crystal, symmetry, method, result
Sc2Pd4Sn3, P-3m1, DFT (r2SCAN), Bader partial charge averaged over Sc sites 1.60 e; Bader partial charge averaged over Pd sites -0.84 e; Bader partial charge averaged over Sn sites 0.06 e
BaAu₂Si₂, "Fddd, No. 70", DFT (r2SCAN), Bader partial charge averaged over Ba sites 1.36 e; Bader partial charge averaged over Au sites -1.05 e; Bader partial charge averaged over Si sites 0.36 e
FrSbCl4, C2/m, r2SCAN+rVV10, Bader partial charge averaged over Fr sites 0.89 e; Bader partial charge averaged over Sb sites 1.70 e; Bader partial charge averaged over Cl sites -0.65 e
Ca₂Pd₄CuGa₃, "P4̄m2, No. 115", DFT (r2SCAN), Bader partial charge averaged over Ca sites 1.43 e; Bader partial charge averaged over Pd sites -0.85 e; Bader partial charge averaged over Cu sites -0.05 e; Bader partial charge averaged over Ga sites 0.20 e
NaBa₄CuO₄(CO₃)₂, "I4̄2m, No. 121", DFT (r2SCAN), Bader partial charge averaged over Na sites 0.87 e; Bader partial charge averaged over Ba sites 1.60 e; Bader partial charge averaged over Cu sites 1.16 e; Bader partial charge averaged over C sites 2.34 e; Bader partial charge averaged over O sites -1.31 e
Cs2PbSe2S, C2/m, r2SCAN+rVV10, Bader partial charge averaged over Cs sites 0.81 e; Bader partial charge averaged over Pb sites 1.03 e; Bader partial charge averaged over Se sites -0.88 e; Bader partial charge averaged over S sites -0.89 e
KRuF₆, "R3̄m, No. 166", DFT (r2SCAN), Bader partial charge averaged over K sites 0.93 e; Bader partial charge averaged over Ru sites 2.54 e; Bader partial charge averaged over F sites -0.58 e
Al₂Si₂O₅(OH)₄, "Cc, No. 9", r2SCAN+rVV10, Bader partial charge averaged over Al sites 2.60 e; Bader partial charge averaged over H sites 0.60 e; Bader partial charge averaged over Si sites 3.35 e; Bader partial charge averaged over O sites -1.59 e
Zr₂PtZn₁₆, "R3m, No. 160", DFT (r2SCAN), Bader partial charge averaged over Zr sites 1.49 e; Bader partial charge averaged over Pt sites -1.22 e; Bader partial charge averaged over Zn sites -0.11 e
YCuSnTe₃, "P2₁/m, No. 11", r2SCAN+rVV10, Bader partial charge averaged over Y sites 1.81 e; Bader partial charge averaged over Cu sites 0.17 e; Bader partial charge averaged over Sn sites 0.84 e; Bader partial charge averaged over Te sites -0.94 e
RhIrAl2, Fm-3m, DFT (r2SCAN), Bader partial charge averaged over Rh sites -1.65 e; Bader partial charge averaged over Ir sites -2.77 e; Bader partial charge averaged over Al sites 2.21 e
Nb₃Te₄, "P6₃/m, No. 176", r2SCAN+rVV10, Bader partial charge averaged over Nb sites 0.98 e; Bader partial charge averaged over Te sites -0.74 e
Na₂AgNpSe₄, "P2/m, No. 10", DFT (r2SCAN), Bader partial charge averaged over Na sites 0.86 e; Bader partial charge averaged over Ag sites 0.45 e; Bader partial charge averaged over Np sites 1.91 e; Bader partial charge averaged over Se sites -1.02 e
Rh₂GeSb, "Pmn2₁, No. 31", DFT (r2SCAN), Bader partial charge averaged over Rh sites -0.46 e; Bader partial charge averaged over Ge sites 0.36 e; Bader partial charge averaged over Sb sites 0.56 e
BiPdScSe₃, "P2₁/m, No. 11", r2SCAN+rVV10, Bader partial charge averaged over Bi sites 1.04 e; Bader partial charge averaged over Pd sites -0.17 e; Bader partial charge averaged over Sc sites 1.78 e; Bader partial charge averaged over Se sites -0.88 e
CaScPd₂Al₄, "Amm2, No. 38", DFT (r2SCAN), Bader partial charge averaged over Ca sites 1.33 e; Bader partial charge averaged over Sc sites 1.55 e; Bader partial charge averaged over Pd sites -3.11 e; Bader partial charge averaged over Al sites 0.83 e
CaIrIn, "P6̄2m, No. 189", DFT (r2SCAN), Bader partial charge averaged over Ca sites 1.36 e; Bader partial charge averaged over Ir sites -1.65 e; Bader partial charge averaged over In sites 0.29 e
MgPt, "P4/mmm, No. 123", DFT (r2SCAN), Bader partial charge averaged over Mg sites 1.63 e; Bader partial charge averaged over Pt sites -1.63 e
Pd₂Zn₃Al₂, "C2/m, No. 12", DFT (r2SCAN), Bader partial charge averaged over Pd sites -1.56 e; Bader partial charge averaged over Zn sites 0.07 e; Bader partial charge averaged over Al sites 1.45 e
Y3Pt3Al, Cmcm, DFT (r2SCAN), Bader partial charge averaged over Y sites 1.73 e; Bader partial charge averaged over Pt sites -2.24 e; Bader partial charge averaged over Al sites 1.51 e
Pt2InGa, P21/m, DFT (r2SCAN), Bader partial charge averaged over Pt sites -0.85 e; Bader partial charge averaged over In sites 0.88 e; Bader partial charge averaged over Ga sites 0.82 e
HfRhPdZn, "I4̄m2, No. 119", DFT (r2SCAN), Bader partial charge averaged over Hf sites 1.74 e; Bader partial charge averaged over Rh sites -1.02 e; Bader partial charge averaged over Pd sites -0.88 e; Bader partial charge averaged over Zn sites 0.16 e
Gd₂CoSi₂, "C2/m, No. 12", DFT (r2SCAN), Bader partial charge averaged over Gd sites 1.35 e; Bader partial charge averaged over Co sites -0.56 e; Bader partial charge averaged over Si sites -1.07 e
Y₅Co₂Au₂, "P1̄, No. 2", DFT (r2SCAN), Bader partial charge averaged over Y sites 1.52 e; Bader partial charge averaged over Co sites -1.86 e; Bader partial charge averaged over Au sites -1.94 e